compound; space group; system; theory; remark; result
V_O near the a-HfO₂/a-In₂O₃ interface; -; d = 6.5 Å into a-In₂O₃ from interface 1, 4 In nearest neighbors, E_F − E_V(a-In₂O₃) = 0, O₂-molecule chemical potential; HSE06; "one site in one model; a charge may be bound only by the small cell; not checked against measurements"; formation energy of the defect with charge q = +1 1.09 eV
low-cristobalite SiO₂(101) carrying 4.9 Si-H moieties per nm²; -; reaction Ru(tmm)(CO)3 → Ru(tmm)(CO)2* + CO (Ru(tmm)(CO)3 = tricarbonyl(trimethylenemethane)ruthenium), at a gas pressure of 10 Pa, in a 1.63 nm² simulation cell; transition-state theory on ωB97M-V//r²SCAN+rVV10; "r2SCAN+rVV10 missed its lab check on sticking probabilities; a higher saddle may lie on the way"; "log₁₀ of the net reaction rate per surface site (s⁻¹) at 150 °C, side reactions ignored -14.3; log₁₀ of the net reaction rate per surface site (s⁻¹) at 250 °C, side reactions ignored -11.4; log₁₀ of the net reaction rate per surface site (s⁻¹) at 350 °C, side reactions ignored -9.4; log₁₀ of the net reaction rate per surface site (s⁻¹) at 450 °C, side reactions ignored -8.0"
Sb substituting for Si at the (011) twin boundary in MnP-type NiSi; -; one solute atom per 0.66 nm²; r2SCAN; not checked against measurements; "Rice-Wang ΔW_sep per solute, most favorable free-surface site on either side of the fracture (< 0 embrittling) -2.16 eV; work of separation with solute minus that without, per area (solute at the most stable site of either fracture surface) -0.52 J/m2; surface segregation energy from a substitutional site in bulk NiSi, solute at its most stable site on either fracture surface (negative if bound) -2.41 eV"
one Ir atom on free-standing pristine monolayer h-BN; -; where it lands, in a periodic sheet of 72 atoms; r²SCAN+rVV10; -; "HOMO energy referenced to vacuum at the atom-bearing face -5.01 eV; absolute LUMO level on the vacuum scale, atom side -3.19 eV"
gas-phase dissociative electron attachment e⁻ + RhMeCl → RhCl + CH3⁻; -; -; B2GP-PLYP-D3(BJ)//ωB97X-D3(BJ); not checked against measurements; thermodynamic energy threshold E_thr at 0 K 2.19 eV
gas-phase dissociation 4-MeOC6H4NH2 → C6H6N (SMILES Nc1cc[c]cc1) + OCH3; -; parent molecule: 4-methoxyaniline; r²SCAN-D4//ωB97X-D3(BJ); not checked against measurements; dissociation energy at 0 K 3.96 eV
glassy InGaZnO₄; -; "In atom (bonded to 5 O; to 6 O without the defect; 2.43 Å from the defect) at an O vacancy holding one H (charge +1; as H on metal; the missing O was bonded to 3 In and 1 Zn; nearest metals Zn at 1.9 Å, In at 2.0 Å, In at 2.4 Å, In at 2.4 Å and Ga at 3.5 Å)"; HSE06 on r²SCAN geometries; "such values missed their lab check, which had only other elements; a learned potential made the glass"; ¹¹⁵In nuclear quadrupole coupling constant (C_Q) -209 MHz
initially bare Mo(110), after adsorbing 3.6 Br per nm²; -; reaction HBr(g) → Br(surface) + 1/2 H2(g), 0.84 nm² cell; r²SCAN+rVV10; this method missed its lab check; mean energy change of the reaction on going from zero to this coverage -2.57 eV
bare cubic TaN(100), distorted; -; "surface Ta atom (bonded to 5 N, and to O of the adsorbate; 0.6 Å below the adsorbate-free surface's top heavy atom) beside intact adsorbed EtOH, coverage 0.65 per nm²"; RPBE ΔSCF on r²SCAN+rVV10 geometries; "its lab check passed, but had no case like this; the thin slab distorts; the surface is metastable, as it has a lower form; the slab is probably too thin, so it may be 0.4 eV off"; Ta 4f7/2 binding energy shift relative to the substrate peak -0.10 eV
cyclo[CH(SiCl₂)CHCHCHCH]/TaSi₂(101̄2) adsorption system (Si-terminated surface); -; -; r²SCAN+rVV10//rev-vdW-DF2; the same calculation in rev-vdW-DF2 missed its lab check; formation energy relative to HCl(g), SiH₄(g), CH₄(g) and H₂(g) 3.10 eV
Ge; -; Hᵢ-Hᵢ, at the measured lattice, charge 0, Cs symmetry, local vibrational mode: the 3rd highest of 4, mainly a rattling of the whole H2 molecule; PBEsol; the cell may be too small; harmonic frequency calculated in the 64-atom host supercell with one k-point 685 cm-1
RuAl; Pm3̄m, no. 221; unsupported (100) film with a thickness of 1.04 nm, made, 7 atomic layers, Al-terminated on both sides, ordered O adlayer of 5.6 atoms/nm² on the top surface, T = 300 K, transport along [010]; RPBE on rescaled r²SCAN geometries; not checked against measurements; "ballistic conductance per unit width at E − E_F = -0.2 eV 10.6 G₀/nm; ballistic conductance per unit width at E − E_F = -0.1 eV 9.43 G₀/nm; ballistic conductance per unit width at E − E_F = +0.1 eV 8.04 G₀/nm; ballistic conductance per unit width at E − E_F = +0.2 eV 7.38 G₀/nm"
Ag at the Σ7 (21-30)[0001] symmetric tilt grain boundary in hcp Ru; -; one solute atom per 0.61 nm²; r2SCAN; "only its sign was checked against measurements; the host has moments that may be an artifact"; "Rice-Wang ΔW_sep per solute, most favorable free-surface site on either side of the fracture (< 0 embrittling) -1.09 eV; work of separation with solute minus that without, per area (solute at the most stable site of either fracture surface) -0.29 J/m2"
gas-phase dissociative electron attachment e⁻ + HfCl2(OEt) → HfCl2⁻ + OEt; -; -; r²SCAN-D4//ωB97X-D3(BJ); "not checked against measurements; a structure keeps a stray imaginary mode"; thermodynamic energy threshold E_thr at 0 K 4.07 eV
3-layer stack of InSe in AbbA BaaB AbbA stacking; -; anion positions in capital letters, lowest atomic plane first; r²SCAN+rVV10; not checked against measurements; "mean on-site electrostatic potential of layer 2 with respect to that of layer 1 (layers labeled from the bottom) 12.8 mV; Δn_e transferred upwards from layer 1 to layer 2 -0.10 ×10¹² cm⁻²; mean on-site electrostatic potential of layer 3 with respect to that of layer 2 (layers labeled from the bottom) -12.8 mV; Δn_e transferred upwards from layer 2 to layer 3 0.10 ×10¹² cm⁻²"
surface-hydroxylated m-HfO₂(1̄11) (2.3 OH_t and 2.3 OH_br per nm²); -; "O atom (in CHO2; bonded to C, and to Hf of the surface; one of 2 alike) of reacted HCOOH (split into CHO2 (on Hf) and H (on O)), adsorption density 0.76 nm⁻²"; PBEsol ΔSCF on r²SCAN+rVV10 geometries; "its lab check passed, but had no case like this; other products may be lower"; "O 1s XPS peak position on a binding-energy scale zeroed at the adsorbate-free surface's vacuum level and calibrated with one measured line 537.50 eV; O 1s binding energy shift relative to the substrate peak 2.15 eV"
monoclinic Ga₂O₃; -; As_O, charge 0, spin 1/2, on the O site with 3 Ga at a mean 1.91 Å, about Cs symmetry, nucleus: O with 4 Ga at 1.84 to 2.19 Å, 2.94 Å from the atom with the most spin; HSE06; this charge is never the stable one; "a_iso(¹⁷O) -21.3 MHz; ¹⁷O anisotropic HFCC A_aniso (A∥ = A_iso + 2A_aniso) -4.48 MHz; ¹⁷O quadrupole coupling constant -2.35 MHz; quadrupolar asymmetry parameter η_Q 0.13; local spin population from Voronoi analysis 0.027 electrons; s-projected spin magnetization within the atom's PAW sphere 0.003 electrons"
the gas-phase ligand exchange WOCl4 + AlH(CH3)2 → WH(O)Cl3 + Al(CH3)2Cl; -; -; ωB97X-D3(BJ); -; "ΔS_r(T = 298 K, P = 1 bar) 18.3 J/(mol K); zero-point energy correction to the reaction enthalpy 5.6 kJ mol⁻¹"
extra indium atom in amorphous SiO₂ with an OH content of one group per six Si atoms; -; q = +1, midgap Fermi level, mean over the most stable site in each supercell; DD-PBE0 on r²SCAN geometries; "not checked against measurements; the glass is a bond-switching model"; solution energy with a gas-phase In atom as reference -2.71 eV
the reaction WO2Cl2(g) + 5 SiH2Cl2(g) → WSi2(s) + SiCl2(g) + 2 SiO(g) + 10 HCl(g); -; -; ωB97M(2) with measured sublimation enthalpies and rev-vdW-DF2's formation energy of the solid; the same calculation in ωB97M-V missed its lab check; reaction enthalpy at 298 K 9.69 eV
adsorbate-free InAs(110); -; reaction Zn (adatom) + In (top layer) → Zn (top layer) + In (adatom) (an adatom's exchange into the top layer), 1.57 nm² simulation cell; HSE06-D3(BJ)//r²SCAN+rVV10; not checked against measurements; reaction energy -0.30 eV
bare TiN(100); -; "reaction RuCp2 → C10H9Ru* + H* (by C-H scission, with the H going to the surface's N; RuCp2 = bis(cyclopentadienyl)ruthenium) at a full inhibitor layer of butanethiol (bound by BuSH → C4H9S* + ½ H2; 5.6 per nm²), less one molecule per cell,, 1.78 nm² cell"; r²SCAN+rVV10; "not checked against measurements; a higher saddle may lie on the way; an unconfirmed saddle; other bonds change too; the reference layer relaxed to a lower form"; "TS energy relative to separated reactants 3.24 eV; activation energy E_a referenced to the adsorbed state 3.78 eV; change in transition-state energy on inhibition, inhibited minus uninhibited, most favourable site on each surface 3.01 eV"
Si3N4; -; recoiling N atom, β-Si3N4 structure, off the threefold axes, bonded to 3 Si, 182-atom cell at 0 K, kicked along [-0.28 -0.4 0.68 1], 27° from pointing at a bonded neighbour, on a line that passes 0.5 Å from the N atom 2.8 Å ahead, one trajectory after a recoil of 27.1 eV; r²SCAN molecular dynamics; -; "distance of the primary knock-on atom (PKA) from its initial position at 26.26 fs 2.71 Å; distance of the primary knock-on atom (PKA) from its initial position at 39.96 fs 3.66 Å; distance of the primary knock-on atom (PKA) from its initial position at 58.09 fs 4.60 Å; distance of the primary knock-on atom (PKA) from its initial position at 88.11 fs 4.92 Å; distance of the primary knock-on atom (PKA) from its initial position at 130.17 fs 4.80 Å; distance of the primary knock-on atom (PKA) from its initial position at 196.84 fs 4.86 Å"
one NH3 molecule on free-standing monolayer h-BN with a ten-atom hole (two fused rings) whose 8 rim atoms each carry one H; -; through-sheet diffusion saddle point, relaxed defect differs above and below, one side chosen as upper; r²SCAN+rVV10; a lower path may be missing; "longest N-H bond length in the molecule 1.018 Å; pore expansion ⟨Δr_∥⟩ (mean in-plane displacement of the nearest atoms, positive away from the guest) 0.06 Å; maximum displacement d_max of any atom in the sheet 1.06 Å; host-sheet strain energy E_strain 0.14 eV; total magnetization 0.00 Bohr magnetons"